Calculated properties

When the (100) surface of Ca6GaAl (space group I4/mmm) (13.1 Å film) is calculated with DFT-LDA (remark: doubtful), the DOS within ~0.2 eV of E<sub>F</sub> is 0.956 states/eV per atom.

We ran r²SCAN on Ni<sub>4</sub>Rh<sub>3</sub>(001) surface (space group I4/mmm) (t<sub>film</sub> = 12.2 Å) and found that its DOS within ~0.2 eV of E<sub>F</sub> is 1.028 states/eV per atom, its spin polarization P close to the Fermi level is -60.37 % and its highest spin magnetic moment among all atomic sites is 1.058 μB.

We ran r²SCAN on LaYRuPd (space group F-43m) and found that its DOS within ~0.2 eV of E<sub>F</sub> is 0.559 states/eV per atom and its Fermi-surface average of v<sub>F</sub> is 3.910 10⁵ m/s.

When Bi<sub>8</sub>Pd<sub>3</sub>Pt(0001) surface (space group R-3) (t<sub>film</sub> = 3.9 Å) is calculated with r2SCAN+SOC (remark: doubtful), the DOS within ~0.2 eV of E<sub>F</sub> is 0.454 states/eV per atom.

We ran r²SCAN on the (0001) surface of Sc4IrNi2 (space group R-3m) (14.4 Å film) and found that its DOS within ~0.2 eV of E<sub>F</sub> is 0.469 states/eV per atom.

When Cl<sub>4</sub>Cs<sub>2</sub>I<sub>2</sub>Nb(100) surface (space group I4/mmm) (t<sub>film</sub> = 15.4 Å) is calculated with r2SCAN+SOC, the DOS within ~0.2 eV of E<sub>F</sub> is 1.034 states/eV per atom.

We ran r2SCAN+rVV10 on the (100) surface of Nb2Au (space group P4/nmm) (10.1 Å film) and found that its DOS within ~0.2 eV of E<sub>F</sub> is 0.884 states/eV per atom.

When the (10-10) surface of Mg4Rh2PtAu (space group R-3m) (3.8 Å film) is calculated with r²SCAN (remark: doubtful), the DOS within ~0.2 eV of E<sub>F</sub> is 0.473 states/eV per atom.

We ran r²SCAN on the (100) surface of In5PAs4 (space group I4/mmm) (6.0 Å film) and found that its DOS within ~0.2 eV of E<sub>F</sub> is 0.687 states/eV per atom.

We ran r²SCAN on the (10-10) surface of ScNi3Ga2 (space group P63/mmc) (3.5 Å film) and found that its DOS within ~0.2 eV of E<sub>F</sub> is 0.690 states/eV per atom.

When Co<sub>4</sub>CuGa<sub>5</sub>(110) surface (space group P4/mmm) (t<sub>film</sub> = 6.0 Å) is calculated with HSE, the DOS within ~0.2 eV of E<sub>F</sub> is 0.170 states/eV per atom, the spin polarization P close to the Fermi level is 26.18 % and the highest spin magnetic moment among all atomic sites is 1.876 μB.

When AlHf<sub>4</sub>P (space group I422) is calculated with HISS, the DOS within ~0.2 eV of E<sub>F</sub> is 0.267 states/eV per atom.

We ran r²SCAN on Ca2CuO2Cl2 (space group I4/mmm) and found that its DOS within ~0.2 eV of E<sub>F</sub> is 0.119 states/eV per atom.

When Au<sub>2</sub>InMg<sub>3</sub>(110) surface (space group Pmc2<sub>1</sub>) (t<sub>film</sub> = 7.9 Å) is calculated with TM (remark: doubtful), the DOS within ~0.2 eV of E<sub>F</sub> is 0.371 states/eV per atom.

We ran HISS+SOC on the (010) surface of LaPdAuSn2 (space group P21/m) (9.2 Å film) and found that its DOS within ~0.2 eV of E<sub>F</sub> is 0.434 states/eV per atom.

When the (110) surface of V5Mo3 (space group P4/mmm) (8.5 Å film) is calculated with r2SCAN+rVV10, the DOS within ~0.2 eV of E<sub>F</sub> is 0.933 states/eV per atom.

When L21 AlMnRh<sub>2</sub>(110) surface (t<sub>film</sub> = 4.2 Å) is calculated with HSE, the DOS within ~0.2 eV of E<sub>F</sub> is 0.303 states/eV per atom and the highest spin magnetic moment among all atomic sites is 4.371 μB.

We ran mBEEF on a slab cut parallel to the (101) plane of Rh<sub>2</sub>SnY<sub>3</sub> (~10 Å thick, indexed on the ordered crystal's axes, outermost Rh replaced by Co) and found that its DOS within ~0.2 eV of E<sub>F</sub> is 0.619 states/eV per atom.

We ran r2SCAN+D3(BJ)-ATM+SOC on Al<sub>5</sub>Sc<sub>2</sub>Zr(100) surface (space group I4/mmm) (t<sub>film</sub> = 4.1 Å) and found that its DOS within ~0.2 eV of E<sub>F</sub> is 0.725 states/eV per atom.

When the (101) surface of Ti2Cr (space group I4/mmm) (14.5 Å film) is calculated with GGA-PBEsol, the DOS within ~0.2 eV of E<sub>F</sub> is 1.669 states/eV per atom.

We ran r2SCAN+rVV10 on CoGeW(10-10) surface (space group P-62m) (t<sub>film</sub> = 5.2 Å) and found that its DOS within ~0.2 eV of E<sub>F</sub> is 0.521 states/eV per atom, its spin polarization P close to the Fermi level is 45.78 % and its highest spin magnetic moment among all atomic sites is 1.730 μB.

We ran GGA-PBEsol on a (0001) film of CoCu4 (about 10 Å thick ({111} on the underlying cubic axes), with Ag for the outermost Cu) and found that its DOS within ~0.2 eV of E<sub>F</sub> is 0.552 states/eV per atom, its spin polarization P close to the Fermi level is -41.99 % and its highest spin magnetic moment among all atomic sites is 1.543 μB.

When Au<sub>6</sub>In<sub>3</sub>Sb<sub>2</sub>(001) surface (space group P2<sub>1</sub>/c) (t<sub>film</sub> = 9.8 Å) is calculated with rev-vdW-DF2 (remark: doubtful: the cells may differ in a second way, such as a distortion that only some of them made, so their differences needn't come from the stated change), the DOS within ~0.2 eV of E<sub>F</sub> is 0.377 states/eV per atom.

When the (010) surface of Zr6FeCo5 (space group Cmmm) (13.3 Å film) is calculated with r²SCAN, the DOS within ~0.2 eV of E<sub>F</sub> is 0.607 states/eV per atom, the spin polarization P close to the Fermi level is 11.45 % and the highest spin magnetic moment among all atomic sites is 1.563 μB.

When CN<sub>4</sub>VZr<sub>4</sub>(110) surface (space group I4mm) (t<sub>film</sub> = 4.5 Å) is calculated with HSE, the DOS within ~0.2 eV of E<sub>F</sub> is 0.243 states/eV per atom, the spin polarization P close to the Fermi level is -23.02 % and the highest spin magnetic moment among all atomic sites is 1.931 μB.

We ran HISS on Al<sub>5</sub>Ru<sub>6</sub>Ti(010) surface (space group Cmmm) (t<sub>film</sub> = 19.0 Å) and found that its DOS within ~0.2 eV of E<sub>F</sub> is 0.426 states/eV per atom.

When Ag<sub>2</sub>AlAu<sub>5</sub>(100) surface (space group Pbam) (t<sub>film</sub> = 5.6 Å) is calculated with HSE, the DOS within ~0.2 eV of E<sub>F</sub> is 0.266 states/eV per atom.

When Co<sub>2</sub>Ir<sub>3</sub>Ru<sub>2</sub> (space group C2/m) is calculated with GGA-PBEsol, the DOS within ~0.2 eV of E<sub>F</sub> is 1.183 states/eV per atom, the spin polarization P close to the Fermi level is -0.22 % and the highest spin magnetic moment among all atomic sites is 1.053 μB.

When C<sub>2</sub>HfTi<sub>2</sub>(11-20) surface (space group R-3m) (t<sub>film</sub> = 4.7 Å) is calculated with HSE, the DOS within ~0.2 eV of E<sub>F</sub> is 0.536 states/eV per atom.

When AgGaSc(11-20) surface (space group P6<sub>3</sub>/mmc) (t<sub>film</sub> = 4.4 Å) is calculated with HSE, the DOS within ~0.2 eV of E<sub>F</sub> is 0.495 states/eV per atom.

When AgAu<sub>5</sub>Zn<sub>4</sub>(110) surface (space group P4/mmm) (t<sub>film</sub> = 4.3 Å) is calculated with r²SCAN, the DOS within ~0.2 eV of E<sub>F</sub> is 0.326 states/eV per atom.

When a slab cut parallel to the (001) plane of NbNi<sub>2</sub> (~11 Å thick, indexed on the ordered crystal's axes, outermost Nb replaced by W) is calculated with GGA-PBEsol, the DOS within ~0.2 eV of E<sub>F</sub> is 0.826 states/eV per atom.